Simulation summary

DFT-r2SCAN predicts that FeCoNi$_{2}$ (11$\bar{2}$0) in P$\bar{3}$m1 (3.7 Å film) has a total magnetic moment per atom of 1.7 μB/atom. DFT (LDA) predicts that the (010) surface of MnFe4PtNi2 in Cm (6.8 Å film) has a total magnetic moment per atom of 2.0 μB/atom. DFT-HSE06 gives YFe$_{2}$GeP (100) in I4mm (5.8 Å film) a total magnetic moment per atom of 1.1 μB/atom. mBEEF predicts that potassium hexafluoroiridate(V) in R$\bar{3}$m has a total magnetic moment per atom of 0.2 μB/atom. DFT-HSE06 gives Ca$_{2}$MnN$_{3}$ (001) in P$\bar{1}$ (11.5 Å film) a total magnetic moment per atom of 0.2 μB/atom. DFT-PBEsol gives CoPt8 in I4/mmm a total magnetic moment per atom of 0.4 μB/atom. HISS predicts that the (110) surface of Ta2WMn in Fm-3m (11.1 Å film) has a total magnetic moment per atom of 0.4 μB/atom. optB88-vdW predicts that ScCo$_{2}$Zn in Cmcm has a total magnetic moment per atom of 0.0 μB/atom. r2SCAN+rVV10 predicts that a sheet of Ti2MnTe6 in C2/m (1 layer) has a total magnetic moment per atom of 0.4 μB/atom. DFT-PBEsol gives RbLiRhF$_{6}$ (11$\bar{2}$0) in P312 (7.9 Å film) a total magnetic moment per atom of 0.1 μB/atom. DFT-PBEsol gives a (110) thin film of Ir$_{2}$CoZn (about 8 Å thick, with Ni for the outermost Co) a total magnetic moment per atom of 0.2 μB/atom. DFT-PBEsol gives MoCo$_{5}$Pt$_{6}$ in Immm a total magnetic moment per atom of 0.8 μB/atom. DFT-r2SCAN predicts that RhCo$_{4}$Ga$_{5}$ in P4/mmm has a total magnetic moment per atom of 0.2 μB/atom. DFT-PBEsol gives U$_{2}$Pd$_{2}$In (100) in P4/mbm (11.2 Å film) a total magnetic moment per atom of 1.0 μB/atom. DFT-PBEsol gives TaRu$_{2}$Fe (110) in Fm$\bar{3}$m (4.3 Å film) a total magnetic moment per atom of 0.9 μB/atom. HSEsol gives MnCoAlB$_{2}$ (010) in Amm2 (7.2 Å film) a total magnetic moment per atom of 0.8 μB/atom. DFT-PBEsol predicts that RhNi$_{3}$ (111) in Pm$\bar{3}$m (8.2 Å film) has a total magnetic moment per atom of 0.7 μB/atom. DFT (LDA) predicts that Cu$_{4}$Pd$_{2}$Co$_{8}$NiPt in I4/mmm has a total magnetic moment per atom of 0.9 μB/atom. DFT-r2SCAN gives rock-salt cobalt(II) oxide in Fm$\bar{3}$m a total magnetic moment per atom of 1.5 μB/atom. DFT-r2SCAN predicts that the (100) surface of Cr5Al in Cmmm (8.2 Å film) (remark: doubtful) has a total magnetic moment per atom of 0.6 μB/atom. DFT-PBEsol predicts that a (100) film of V2MnPd8 (about 13 Å thick (on the ordered crystal's own axes), with Ag for the outermost Pd) (remark: doubtful) has a total magnetic moment per atom of 0.5 μB/atom. DFT (LDA) gives a (001) film of Pd4Ni (about 9 Å thick ({100} on the underlying cubic axes)) a total magnetic moment per atom of 0.4 μB/atom. DFT-PBEsol predicts that the (100) surface of FeAlO4 in I41md (9.3 Å film) (remark: not the ground state) has a total magnetic moment per atom of 0.4 μB/atom. DFT-r2SCAN predicts that EuCdSn in P6$_{3}$mc has a total magnetic moment per atom of 2.3 μB/atom.